Calculated properties

Compound, Space group, System, Functional, Remark, Result
bare TiN(100) surface, -, "one impact of a neutral 50 eV Ar atom, incident at 55° from the normal, on a line that passes 1.89 Å from N at the top and 1.72 Å from Ti 0.2 Å below the top, slab at 0 K", r2SCAN molecular dynamics, "one trajectory, not a mean", "Ar projectile depth at deepest penetration (from the topmost host atom, positive downward) -0.95 Å; projectile–N distance of closest approach 1.46 Å; projectile–Ti distance of closest approach 1.93 Å; max. recoil energy (target Ti atoms) 2.72 eV; max. recoil energy (target N atoms) 9.73 eV"
SiHCl3 on Ni/Si-terminated NiSi(111) + 1.9 Me-amd/nm² precoverage, -, "1.54 nm² cell, Me-amd: N,N'-dimethylacetamidinate", rev-vdW-DF2, -, q_ads (Bader) -0.06 e; work function shift upon adsorption 0.29 eV; harmonic ν_max of the adsorbate 2189 cm⁻¹
amorphous SiO2 with a surface F coverage of 4.1 nm⁻², -, "etch step (*O)3SiF + HF(g) → (*O)2SiF2 + *OH (HF breaking the Si-O back bond), Si site with initial bond lengths Si-F 1.56 Å and Si-O 1.61, 1.62, 1.64 Å, breaking the 1.64 Å bond, 1.45 nm² cell", HSE06-D3(BJ)//r2SCAN+rVV10, "r2SCAN+rVV10 missed its lab check on barriers; one patch of a glass that a learned potential made; one site of one small amorphous model; the surface is metastable, as it has a lower form", "activation energy E_a with respect to the adsorbed reactant state 1.29 eV; transition-state energy relative to the separated reactants 1.03 eV; activation energy of the reverse reaction 2.21 eV; effective activation energy E_a,eff (greatest rise from any state to any later state) 1.29 eV"
"amorphous multicomponent oxide with In, Ga and Zn cations in a mole ratio of 2:3:1", -, "O atom (bonded to 2 In and 2 Ga; 2.64 Å from the defect) at an O vacancy holding two H (charge +2; as one H on metal and a hydroxyl; the missing O was bonded to 2 In and 2 Ga; nearest metals Ga at 1.9 Å, Ga at 2.4 Å, In at 2.5 Å, In at 3.0 Å and In at 3.4 Å)", HSE06 on r2SCAN geometries, such values missed their lab check; a learned potential made the glass, C_Q(¹⁷O) -2.95 MHz
diamond (C), -, "substitutional magnesium neighboring substitutional germanium, charge -1, spin 1/2, about Cs symmetry, nucleus: C with 2 C at 1.44 Å, 1 Mg at 1.81 Å and 1 Ge at 2.01 Å, with the most spin", HSE06 hybrid DFT, -, "A_iso(¹³C) 146 MHz; dipolar part of the ¹³C hyperfine interaction, (A∥ − A_iso)/2 48.4 MHz; atomic spin population (Voronoi partitioning) 0.409 electrons; s-projected spin magnetization within the atom's PAW sphere 0.028 electrons; atomic p spin population ρ_p (PAW sphere) 0.267 electrons"
theta-Al2O3, -, "nitrogen substitutional on oxygen neighboring a fluorine substitutional on oxygen, charge +1, spin 1/2, on the O site with 3 Al at a mean 1.83 Å and the O site with 3 Al at a mean 1.79 Å, about C1 symmetry, nucleus: O with 3 Al at 1.73 to 1.90 Å, 2.84 Å from the atom with the most spin", DD-PBE0 on HSE06 geometries, -, ¹⁷O A_iso -6.50 MHz; ¹⁷O anisotropic HFCC A_aniso (A∥ = A_iso + 2A_aniso) -4.19 MHz; ¹⁷O quadrupole coupling constant 3.65 MHz; atomic spin population (Voronoi partitioning) 0.023 electrons
4H-SiC, -, "scandium substitutional on silicon neighboring a phosphorus substitutional on silicon, 4H, q = +1, C1 defect symmetry", r2SCAN meta-GGA, -, average distance between the defect P atom and 2 neighboring C atoms 1.782 Å; net spin magnetic moment 1 μ_B
reaction between neutral C2H8N2 and the [Ag(C2H8N2)(H2O)2]⁺ cation in water that yields [Ag(C2H8N2)2]⁺ and releases 2 H2O, -, "ligand, in any protonation state: ethylenediamine", DLPNO-CCSD(T)/CBS//B3LYP-D4 plus ωB97M-V/SMD solvation with no outer waters, the same calculation in ωB97M-V/SMD missed its lab check; the method's mean absolute error on like measurements is 9.5 log units, log10 of the stability constant at 25 °C 7.7
reduced-density amorphous InGaZnO4 (ρ = 5.53 g cm⁻³), -, "O atom (neighbours Zn at 1.89 Å (which has 4 O), In at 2.08 Å (6 O), In at 2.10 Å (5 O); 2.71 Å from the defect) at an O vacancy with one H 2.1 Å away (charge 0; as H on metal; the missing O was bonded to 2 In and 1 Zn; the metals nearest to the vacant site are In at 2.1 Å, In at 2.1 Å, Zn at 2.4 Å, Zn at 3.6 Å and Zn at 3.6 Å)", HSE06 on r2SCAN geometries, a learned potential made the glass; the structure isn't a minimum in HSE06; it may ionize in a larger cell; this form is never the stable one in HSE06, s-projected atomic spin population (PAW sphere) 0.005 electrons; p-electron spin moment of the atom within its PAW sphere 0.036 electrons
"Ta(NMe2)5 adsorbed on hydroxylated wurtzite ZnO(10-10), with 3.0 terminal OH, 3.0 bridging OH and 3.0 H2O per nm²", -, "coverage 0.75 per nm², reacted: TaC10H31N5 (with H from the surface, on O)", r2SCAN+rVV10, not checked against measurements; other products may be lower, "adsorption energy with surface reaction, referenced to the gas-phase molecule (exothermic negative) -2.12 eV"
F⁻-induced Mo–O bond scission in the MoO3 model cluster MoO2(OH)-OMoO2OH in water, -, "2 added explicit waters, c(etchant) = 1 mol/L, via initial addition of the new group to the metal", PBE0-D3(BJ)/SMD//B3LYP-D4, "this method missed its lab check; the metal has fewer neighbors than in many solids, so may react far more easily than its film; the metal may hold too few waters; ωB97M-V's barriers on metals are below measured ones; forms with a further bridge, which can be much lower, were left out", Gibbs energy of activation at 25 °C taken as the largest increase from the reactants or any preceding minimum 27.8 kJ mol⁻¹; log10 of the reaction rate per bond in 1/s from the Eyring equation at 25 °C with 1 M etchant 7.9
β-Si3N4, P63/m, "carbon substitutional on silicon, spin magnetic moments of 1 and 0 μB in charge states -1 and -2, respectively", DD-r2SCAN + one-dimensional multiphonon theory with HSE06 coupling, "one charge is never the lowest (negative U); such values missed their lab check badly, and real capture can be far faster", "direct NMP electron capture cross section, 300 K, charge state -1 6.7e-17 cm²"
Sn substituting for one Si atom in the first atomic plane of the Si-terminated (021) surface of TiSi2 in the C49 structure, -, cell axes ordered a < c < b, rev-vdW-DF2, this method missed its lab check on pure metals; the real surface would probably be partly covered by its own adatoms, "energy change on replacing one silicon atom with tin (source: solid α-tin, sink: solid silicon) -0.30 eV; energy of segregation from the corresponding site 5.4 Å deep to this site (negative if favorable) -1.79 eV"
bilayer of ZrSSe (Se-Zr-S from the bottom) on GaSe midway between AbbA BaC and AbbA CbA stacking, -, "stacking listed bottom to top, anions in uppercase, layers strained to a common in-plane lattice constant", optB86b-vdW, not checked against measurements; sensitive to the choice of valence shells, E_rel (reference stacking: AbbA BaC) 5.91 meV per unit cell; interlayer distance between facing atomic planes 3.232 Å
dimerized Si0.5Ge0.5(100)-(2×1) with all dimer atoms singly capped by hydrogen, -, "etch step (*Ge)(*Si)(*SiH)Ge(OH) + H2O(g) → (*Ge)(*Si)Ge(OH)2 + *SiH2 (H2O breaking the Ge-Si dimer bond), Ge bound before reaction to one O (1.81 Å), two Si (2.40 and 2.48 Å) and another Ge (2.45 Å), of which the 2.48 Å bond breaks, 1.22 nm² in-plane cell", r2SCAN+rVV10, one random arrangement of the alloy, equilibrium length of the product's new Ge-O bond 1.80 Å; equilibrium length of the product's new Si-H bond 1.48 Å
F on O's site in amorphous In-Zn oxide (In:Zn = 5:1), -, mean over sites, HSE06 (relaxed in HSE06), "a learned potential made the glass; not checked against measurements; the sites that gave a value needn't be typical; some of the neutral vacancies are shallow in r2SCAN, and may ionise in a larger cell", "Fermi level, counted upwards from the conduction band minimum, at which the ion takes two electrons and parts into a neutral O vacancy and a distant ion (charge +1) 1.09 eV"
"Si(110), with one H on each top Si atom", -, "etch step (*Si)(*SiH)2Si(NH2) + H2O(g) → (*Si)(*SiH)Si(NH2)(OH) + *SiH2 (H2O breaking the Si-Si chain bond), 1.25 nm² cell", HSE06-D3(BJ)//r2SCAN+rVV10, "its k-points omit Γ, so the gap may be too wide", "calculated electronic gap of the starting thin slab model, counting surface states 2.50 eV; pre-reaction highest occupied energy level of the slab with respect to vacuum -5.50 eV; E_LUMO − E_vac of the slab before reaction -3.00 eV; calculated transition-state bandgap of the thin slab with surface states 2.45 eV; calculated gap between the highest occupied and lowest unoccupied levels of the thin slab with adsorbed products, including surface states 2.46 eV"
CH3OH* dissociation into CH3* and OH* on Rh(211) with 2.8 preadsorbed CH2CHCH2 per nm², -, slab area 1.07 × 10⁻¹⁴ cm² per cell, rev-vdW-DF2, not checked against measurements, reaction energy at infinite separation of the adsorbed species -0.36 eV
F interstitial at the (112)[1-10] symmetric tilt GB of θ-CuAl2, -, solute coverage of 1.21 nm⁻², r2SCAN + Landauer transport, this method missed its lab check on pure metals' clean boundaries; may include another fault beside the boundary; a lower structure may exist; may not be converged, impurity-induced excess boundary resistance (resistance × area) 0.12 fΩ m²; ASR (area-specific resistance) 0.708 fΩ m²; mean electron reflection probability 41.3 %; Landauer conductance per unit area 0.5837 ×10¹⁵ S/m²
bare Mo(110), -, "band of the symmetric Mo-C stretch of CH3 bonded to three Mo (one mode per cell) at the reacting site after the step AlMe3 → AlMe2* + Me*, 1.1 nm² cell", rev-vdW-DF2, the product may have lower forms, mean internuclear distance r of the bonds taking part in the stretch 2.342 Å
substitutional Bi solute at the (221)[1-10] Σ9 symmetric tilt grain boundary of fcc Al, -, "0 K tensile test normal to the grain boundary with no lateral cell relaxation, one Bi atom for every 0.48 nm² of boundary, 80-site bicrystal model measuring 5.6 Å in its narrowest direction with a boundary every 14 Å", DFT (PBEsol), "not checked against measurements; a rearranged structure's, as it gave way in part first, so it may depend much on the loading steps; usually a few % past an instability", theoretical strength σ_th (maximum normal stress in tension) 8.3 GPa
near-interface Si dangling bond with two O and one Si back-bonds at SiO2 on Si(111), -, "1.4 Å into the amorphous SiO2 from interface 1, total charge 0, reaction: Si-H + HF → Si-F + H2", r2SCAN meta-GGA, one path at one site in one model; not checked against measurements, initial state (IS) energy with the noninteracting neutral passivated defect and HF gas molecule as the reference -0.12 eV; transition state (TS) energy with the non-interacting neutral passivated defect and HF gas molecule as the reference 0.86 eV; energy of the separated products relative to the separated reactants -1.51 eV
alpha-Ge, -, "arsenic-vacancy complex, spin magnetic moments of 1 and 0 μB in charge states 0 and -1, respectively", DD-r2SCAN, the spin is unsure; depends on the cell's size; such values missed their lab check, free-to-bound emission linewidth at 0 K (electron capture in charge state 0) 0.07 eV; free-to-bound emission linewidth at 0 K (hole capture in charge state -1) 0.04 eV
heterostructure of monolayer WS2 on polar monolayer α-In2Se3, -, "√7×√7 on 2×2 cells, rotated by 19°, the polar layer strained to fit, the polar layer's dipole away from WS2, which lies on its sixfold side", rev-vdW-DF2 with spin-orbit coupling, "not checked against measurements; rough, as the gap is nearly or fully closed", WS2 VBM with respect to the vacuum level below the polar layer -4.825 eV; CBM offset ΔE_CBM of WS2 referenced to the polar layer 1.546 eV; conduction band edge E_c of WS2 with respect to the vacuum level beneath the polar layer -3.213 eV
m-ZrO2, -, "yttrium substitutional on zirconium neighboring a scandium substitutional on zirconium, charge -1, spin 1/2, about C1 symmetry, nucleus: Zr with 7 O at 2.06 to 2.29 Å, 4.88 Å from the atom with the most spin", DD-PBE0 on HSE06 geometries, this charge is never the stable one; the isotropic part lacks core polarization, ⁹¹Zr anisotropic hyperfine coupling constant b (A∥ = a + 2b) -0.49 MHz
BN, F-43m, "boron vacancy neighboring a silicon substitutional on boron, charge 0, spin 1, about Cs symmetry, nucleus: N with 3 B at 1.50 to 1.52 Å, 2.8 Å from the atom with the most spin, mean of 2 alike", r2SCAN on HSE06 geometries, -, ¹⁴N quadrupole coupling constant e²qQ/h 0.72 MHz; atomic spin population (Voronoi partitioning) 0.438 electrons
O vacancy near the interface of amorphous SiO2 on monolayer MoS2, -, "4.5 Å into the amorphous SiO2 from interface 1, total charge 0, reaction: Si-Si + a free H atom → Si• + H-Si, or a bridge of H", HSE06+D3(BJ), one path at one site in one model; may include a change elsewhere in the stack; not checked against measurements, activation energy of the reverse reaction 0.77 eV
reaction dmap* → CH3N(CH3)CH2C(CH3)O* + H* on Al/Cu-terminated η2-CuAl(001) (axes b < c < a), -, dmap: 1-dimethylamino-2-propoxide, rev-vdW-DF2, -, "C–H distance in the transition state, breaking bond 2.02 Å; ν‡ (magnitude of the imaginary frequency, fixed slab) 436 cm⁻¹; q_Bader(ads) at the TS -1.22 e; E_ZPE(TS) − E_ZPE(IS) -0.21 eV"
"amorphous multicomponent oxide with In, Ga and Zn cations in a mole ratio of 2:1:2", -, "Ga atom (bonded to 5 O; 3.34 Å from the defect) at interstitial H (charge -1; as H on metal; nearest metals Zn at 1.6 Å, Ga at 1.8 Å, In at 2.8 Å, In at 3.1 Å and In at 3.3 Å)", LAK on r2SCAN geometries, such values missed their lab check; a learned potential made the glass; usually not the lowest form at this charge, ⁷¹Ga NMR quadrupolar coupling parameter C_Q -16.5 MHz
"thermal ALD of MoSi2 on Si-terminated hexagonal MoSi2(10-11) from Mo(PF3)6, then SiCl4, then H2", -, "doses: 10 Pa for 2 s then 100 Pa for 10 s then 100 Pa for 10 s, with 5 s purges", a mean-field microkinetic model on optB88-vdW//rev-vdW-DF2 (worse than guessing on published processes), "this model missed its lab check; no growth of MoSi2; that may be false, as this functional puts deposition too far uphill", net number of Mo atoms deposited per unit area per cycle at 400 °C 0.00 atoms/nm²; net number of Si atoms deposited per unit area per cycle at 400 °C 0.00 atoms/nm²
aqueous cleavage of the Si-O bond of Si(OH)3-OB(OH)3⁻ (a cluster model of borosilicate glass) by F⁻ with NH4⁺, -, "1 M pre-complexed etchant, +3 explicit H2O, associative route", PBE0-D3(BJ)/SMD//B3LYP-D4, this method missed its lab check; the change with temperature is unreliable, "log₁₀(k_TST/s⁻¹) per bond (80 °C, [preassociated etchant] = 1 M) 3.7"
rock-salt PbSe, Fm-3m, "C on Se's site, in the growth that favours it most, with chemical potentials relative to the elements of 0 eV for C and -1.33 eV for Se", r2SCAN+rVV10 with HSE06 band edges + a hydrogenic model with r2SCAN's band mass, not checked against measurements, "E_f(q = 0, E_F = E_VBM) 4.86 eV; E_f(q = -1, E_F = E_VBM) 4.86 eV"